At the r2SCAN on HSE06 geometries level, the carbon–oxygen complex (C_Si–O_C) in zinc-blende SiC (3C polytype, charge +1, spin 1/2, about C3v symmetry, nucleus: Si with 4 C at 1.87 to 1.94 Å, 3.05 Å from the atom with the most spin, mean of 6 alike) (remark: the isotropic part lacks core polarization) shows an isotropic hyperfine constant a(²⁹Si) of -15.2 MHz and an anisotropic HF interaction constant b for ²⁹Si (defined by A∥ = a + 2b) of -2.13 MHz. According to hybrid DFT (HSE06), the sulfur–nitrogen complex (S_Si–N_i) in Si (charge 0, spin 1/2, about Cs symmetry, nucleus: Si with 1 N at 1.77 Å and 3 Si at 2.24 to 2.34 Å, 4.38 Å from the atom with the most spin) (remark: the cell is far too small for this state; the isotropic part lacks core polarization) has an isotropic hyperfine constant a(²⁹Si) of -46.8 MHz and an anisotropic HF interaction constant b for ²⁹Si (defined by A∥ = a + 2b) of -1.02 MHz.